First-principles data

crystal & space group & case & functional & remark & surface energy [J/m2] \\
\hline
TlGaAs2 & I-42d & (100) surface & r2SCAN+rVV10 & - & 0.65 \\
Na6Cd2O2(O2)3 & R3m, rhombohedral & (0001)-oriented surface & r2SCAN+rVV10 & - & 0.86 \\
Cu2O3 & Fdd2, orthorhombic & (001)-oriented surface & DFT-r2SCAN & may be polar & 0.92 \\
CoPd3As2 & P-62m, hexagonal & (10-11)-oriented surface, spin polarisation off & DFT-r2SCAN & - & 1.00 \\